DFT results

Crystal, Case, Theory, Zero-point correction to the reaction energy (from the separated reactants to the product) [eV]
"(2×1) Si(100) with H on every dimer atom, one each", "etch step (*Si)2(*SiH)CH + H2O2(g) → (*Si)2CH(OH) + *SiH(OH) (H2O2 breaking the C-Si dimer bond; C in place of the reacting Si atom), surface area of 1.18 nm² per cell", r2SCAN+rVV10, 0.10